Simulation summary

crystal	space group	system	functional	remark	result
P2S3	C2/m	-	r2SCAN+D4	doubtful: the gap is so narrow that the bands may be inverted	hole effective mass (harmonic mean over directions) 0.522 m_e
alpha-germanium monosulfide	-	2D sheet, 3L	DFT (PBE)	doubtful	hole effective mass (harmonic mean over directions) 2.066 m_e
rhombohedral In₂GaAl₂P₅	R3m	-	revPBE+D3(BJ)	-	hole effective mass (harmonic mean over directions) 0.242 m_e
HfSnZr₂O₈	-	2D sheet	DFT (PBEsol)	-	hole effective mass (harmonic mean over directions) 2.177 m_e; mixing enthalpy ΔH_mix with respect to HfZrO₄ and SnZrO₄ in the same 2D structure 15.61 meV/atom
In2GaB3N6	P-6	-	DFT-LDA	-	hole effective mass (harmonic mean over directions) 1.238 m_e
monoclinic Li₄AlGa₃O₈	C2	-	DFT (PBE)	doubtful	hole effective mass (harmonic mean over directions) 2.250 m_e
orthorhombic MgZnSiO₄	I2₁2₁2₁	-	DFT-LDA	doubtful	hole effective mass (harmonic mean over directions) 3.040 m_e
Sc2InAlO6	Cm	-	DFT (PBE)	-	hole effective mass (harmonic mean over directions) 3.229 m_e
rhombohedral GeSb₂SeTe₃	R3m	2D sheet, layer number N = 1	rev-vdW-DF2	-	hole effective mass (harmonic mean over directions) 0.770 m_e
cubic MgZnSc₄S₈	F-43m	-	r2SCAN meta-GGA	-	hole effective mass (harmonic mean over directions) 0.530 m_e; ΔH_mix relative to MgSc₂S₄ (Fd-3m) and ZnSc₂S₄ (Fd-3m) 1.878 meV/atom
LaLuTa2O8	P2	-	DFT (PBEsol)	doubtful	hole effective mass (harmonic mean over directions) 2.423 m_e
2H-tungsten ditelluride	-	2D sheet, layer number N = 1	r2SCAN+rVV10	-	hole effective mass (harmonic mean over directions) 0.391 m_e
monoclinic La₂LuScO₆	Pm	-	r2SCAN meta-GGA	doubtful	hole effective mass (harmonic mean over directions) 2.746 m_e
MgSn3O4	I4mm	sheet, 2 layers	PBEsol+D3	-	hole effective mass (harmonic mean over directions) 1.403 m_e
SnO2	P3221	-	DFT-LDA	doubtful	hole effective mass (harmonic mean over directions) 0.870 m_e
rhombohedral Ga₂CS	R3m	-	PW91	-	hole effective mass (harmonic mean over directions) 0.264 m_e